r²SCAN predicts that Cu2ZnO4 [I41/a] has a modulus of rigidity (G) of 56 GPa and an elastic modulus (E) of 150 GPa.
r²SCAN gives Tm2S3 (dithulium trisulfide) [P2/m, no. 10] a modulus of rigidity (G) of 22 GPa and an elastic modulus (E) of 56 GPa.
r²SCAN gives Mg3IrO6 [Ia-3, no. 206] a modulus of rigidity (G) of 79 GPa and an elastic modulus (E) of 200 GPa.
r2SCAN+U gives Fe3GaVO8 [Cm, no. 8] a modulus of rigidity (G) of 70 GPa and an elastic modulus (E) of 184 GPa.
r²SCAN gives AuSnO3 [Cmmm] a modulus of rigidity (G) of 56 GPa and an elastic modulus (E) of 152 GPa.
r²SCAN gives Ca4VO5 [R-3m, no. 166] a modulus of rigidity (G) of 89 GPa and an elastic modulus (E) of 217 GPa.
r²SCAN gives NbMn2Rh3 [P-6m2, no. 187] a modulus of rigidity (G) of 75 GPa and an elastic modulus (E) of 198 GPa.
r²SCAN predicts that Pt2TcO6 [P-31m] has a modulus of rigidity (G) of 109 GPa and an elastic modulus (E) of 283 GPa.
r²SCAN gives AlTi3O6 [P2/c, no. 13] a modulus of rigidity (G) of 105 GPa and an elastic modulus (E) of 273 GPa.
r2SCAN+rVV10 predicts that MgBeTe2 [Pna2_1, no. 33] has a modulus of rigidity (G) of 22 GPa and an elastic modulus (E) of 58 GPa.
r2SCAN+U predicts that La4Cu3WO12 [P6_3/mmc, no. 194] has a modulus of rigidity (G) of 47 GPa and an elastic modulus (E) of 125 GPa.
r²SCAN predicts that β-trilithium antimonide has a modulus of rigidity (G) of 28 GPa and an elastic modulus (E) of 66 GPa.
r²SCAN predicts that Cr2Te3 (dichromium tritelluride) [P-31c, no. 163] has a modulus of rigidity (G) of 29 GPa and an elastic modulus (E) of 71 GPa.
r²SCAN gives U4Co3Ni [P-4m2] a modulus of rigidity (G) of 118 GPa and an elastic modulus (E) of 291 GPa.
r²SCAN gives Fe2Ir4ZnAl [P4/mmm] a modulus of rigidity (G) of 120 GPa and an elastic modulus (E) of 311 GPa.
r²SCAN predicts that MnFeSc2O6 [P31m, no. 157] has a modulus of rigidity (G) of 79 GPa and an elastic modulus (E) of 209 GPa.
r2SCAN+rVV10 predicts that BiInTe3 [R-3m] has a modulus of rigidity (G) of 17 GPa and an elastic modulus (E) of 44 GPa.
r2SCAN+U gives MnTiO(PO4) [C2/c, no. 15] a modulus of rigidity (G) of 70 GPa and an elastic modulus (E) of 182 GPa.
r2SCAN+U gives CaMn2O4 [Pbcm, no. 57] a modulus of rigidity (G) of 79 GPa and an elastic modulus (E) of 196 GPa.
r²SCAN gives cubic lanthanum cobaltate [Pm-3m, no. 221] a modulus of rigidity (G) of 141 GPa and an elastic modulus (E) of 347 GPa. Experiment gives LaCoO3 (R-3c) a Young's modulus of 83 GPa (ceramic).
r2SCAN+rVV10 gives BaMn4As2Te2 [I4/mmm] a modulus of rigidity (G) of 21 GPa and an elastic modulus (E) of 51 GPa.
r2SCAN+rVV10 predicts that Au3F8 [P2_1/c, no. 14] has a modulus of rigidity (G) of 13 GPa and an elastic modulus (E) of 34 GPa.
r²SCAN predicts that TaNbPd [P4/nmm, no. 129] has a modulus of rigidity (G) of 62 GPa and an elastic modulus (E) of 169 GPa.
r²SCAN predicts that Pt3CuIn2 [P6/mmm, no. 191] has a modulus of rigidity (G) of 43 GPa and an elastic modulus (E) of 118 GPa.